compound & space group & system & theory & WF [eV] \\
\hline
CaZn$_{5}$(20-21) surface & P6/mmm & - & r2SCAN & 3.75 \\
ScTi$_{9}$N$_{10}$(-121) surface & P-1 & - & r2SCAN & 2.65 \\
TiW$_{3}$(331) surface & Fm-3m & - & r2SCAN & 4.36 \\
Mo$_{3}$Mn$_{3}$B$_{8}$(110) surface & Pmm2 & - & r2SCAN & 4.73 \\
B2 OsAl(310) surface & - & - & PBEsol & 4.45 \\
Sr3Cu4Ge4 & Immm & (011) surface & r2SCAN & 2.46 \\
Sr7In3N2 & Cmmm & (110) surface & PBEsol & 2.80 \\
A15 Nb$_{3}$Te(211) surface & - & - & r2SCAN & 3.72 \\
ZnSiBi$_{2}$(102) surface & I-42d & - & r2SCAN+rVV10 & 4.23 \\
Hf$_{2}$CN(10-14) surface & R-3m & - & r2SCAN & 2.67 \\
LiSiB(10-10) surface & P6$_{3}$mc & - & r2SCAN+rVV10 & 2.40 \\
Pt6Si5 & P21/m & (102) surface & r2SCAN & 4.95 \\
Y$_{2}$Zr$_{2}$N$_{3}$(201) surface & C2/m & - & r2SCAN & 3.17 \\
AuTl$_{8}$(100) surface & I4/mmm & - & r2SCAN & 3.55 \\
Ta$_{6}$Co$_{16}$Ge$_{7}$(100) surface & Fm-3m & - & r2SCAN & 4.81 \\
TbB2C2 & P4/mbm & (001) surface & r2SCAN & 3.23 \\